Computed values

We ran r2SCAN on a Cu_{Be} center in SrBeF4 (strontium tetrafluoroberyllate) [No. 14] (1 in every 8 substituted) and found that its energy of substitution is 6.18 eV.
When Ta substituting for Y (next to 12 Cu, 1 Ga and 3 Y) in Y3Cu8Ga [Cm] (1 in 9) is calculated with PET-OMat-S (machine-learned potential), the energy of substitution is 1.98 eV.
We ran BLYP+D3(BJ) on a S_{N} center in Li3N (trilithium nitride) [No. 191] (1 in every 8 substituted) (remark: doubtful: it includes the strain energy of another functional's geometry) and found that its energy of substitution is -0.11 eV.
We ran HSE06 on a Hf_{Ta} center (site 3 of 3) in Ta5Mo4 [No. 164] (1 in every 20 substituted) (remark: doubtful: it includes the strain energy of another functional's geometry) and found that its energy of substitution is 0.75 eV.
When zinc replacing boron (site 1 of 5) in MgB₇ [Imma, no. 74] (sublattice concentration 1/28) is calculated with PET-OMat-S (machine-learned potential), the energy of substitution is 3.39 eV.
When a Cl_{F} center in RbH2OF [No. 62] (1 in every 8 substituted) is calculated with PBEsol+D3 (remark: doubtful: it includes the strain energy of another functional's geometry), the energy of substitution is 2.06 eV.
When a Mo_{Nb} center (site 1 of 3) in Nb3V2C2N3 [No. 156] (1 in every 12 substituted) is calculated with PET-OMAD-S (machine-learned potential), the energy of substitution is 0.22 eV.
When a Te_{Br} center in KIBr2 [No. 166] (1 in every 14 substituted) is calculated with r2SCAN, the energy of substitution is 1.58 eV.
We ran PBEsol on a Zn_{Nb} center (site 3 of 3) in Nb5Si3 (pentaniobium trisilicide) [No. 69] (1 in every 20 substituted) (remark: doubtful) and found that its energy of substitution is 2.04 eV.
We ran r2SCAN+rVV10 on a Ge_{O} center (site 2 of 2) in SrNi4O8 [No. 166] (1 in every 16 substituted) (remark: doubtful: it includes the strain energy of another functional's geometry) and found that its energy of substitution is 0.09 eV.
We ran PET-OMat-S (machine-learned potential) on Te substituting for Se in Zr2Se [P63/mmc] (1 in 8) and found that its energy of substitution is 1.26 eV.
We ran optPBE-vdW on a Ge_{Al} center in ScAl2Si [No. 123] (1 in every 16 substituted) (remark: doubtful: it includes the strain energy of another functional's geometry) and found that its energy of substitution is 0.21 eV.